First-principles data

| formula | symmetry | functional | volume per atom [A^3/atom] |
|---|---|---|---|
| In₄N₂PAs | I4̄ | optB88-vdW | 21.1 |